Calculated properties

r²SCAN run on FePd9Au2 (space group P4/mmm) finished: minimum Fe–Pd interatomic distance = 2.69 Å, shortest Pd–Pd distance = 2.69 Å, minimum Pd–Au interatomic distance = 2.78 Å
r²SCAN run on CaNbIr2Al (space group I-4m2) finished: minimum Ir–Al interatomic distance = 2.56 Å, minimum Nb–Ir interatomic distance = 2.56 Å, minimum Ca–Ir interatomic distance = 3.21 Å
r²SCAN run on Na5ClF4 (space group C2/m) finished: minimum Na–F interatomic distance = 2.24 Å, minimum Na–Cl interatomic distance = 2.66 Å
r²SCAN run on BaPdGaAl (space group R3m) finished: minimum Pd–Al interatomic distance = 2.55 Å, minimum Pd–Ga interatomic distance = 2.59 Å, minimum Ba–Ga interatomic distance = 3.52 Å
r²SCAN run on LaMg2Rh2 (space group P4/mbm) finished: minimum Mg–Rh interatomic distance = 2.74 Å, minimum La–Rh interatomic distance = 2.87 Å
r2SCAN+U run on Ca2MnPaO6 (space group P21/c) finished: minimum Mn–O interatomic distance = 1.92 Å, minimum Pa–O interatomic distance = 2.08 Å, minimum Ca–O interatomic distance = 2.33 Å
r²SCAN run on CaPtGa (space group P-62m) finished: minimum Pt–Ga interatomic distance = 2.68 Å, minimum Ca–Pt interatomic distance = 2.92 Å
r²SCAN run on Zn3Ga2Al2 (space group P-1) finished: minimum Zn–Ga interatomic distance = 2.59 Å, minimum Zn–Al interatomic distance = 2.63 Å
r2SCAN+U run on Li2CuBr4 (space group C2/m) finished: minimum Cu–Br interatomic distance = 2.45 Å, minimum Li–Br interatomic distance = 2.65 Å
r2SCAN+U run on CsFeAsF6 (space group C2) finished: minimum As–F interatomic distance = 1.81 Å, minimum Fe–F interatomic distance = 1.92 Å, minimum Cs–F interatomic distance = 2.95 Å
r²SCAN run on V15Ru (space group Pm-3m) finished: shortest V–V distance = 2.58 Å, minimum V–Ru interatomic distance = 2.59 Å
r²SCAN run on PdAg12Au3 (space group P4/mmm) finished: shortest Ag–Ag distance = 2.86 Å, minimum Pd–Ag interatomic distance = 2.86 Å, minimum Ag–Au interatomic distance = 2.90 Å
r²SCAN run on BaMg2(PO4)2 (space group R-3) finished: minimum P–O interatomic distance = 1.51 Å, minimum Mg–O interatomic distance = 2.05 Å, minimum Ba–O interatomic distance = 2.87 Å
r²SCAN run on Ru6PdP4 (space group P-6m2) finished: minimum Ru–P interatomic distance = 2.29 Å, minimum Pd–P interatomic distance = 2.83 Å
r2SCAN+rVV10 run on C5H5BF4KNO (space group Pbcm) finished: minimum K–F interatomic distance = 2.58 Å
r²SCAN run on Pt6CuZn5 (space group Immm) finished: minimum Pt–Zn interatomic distance = 2.63 Å, minimum Pt–Cu interatomic distance = 2.66 Å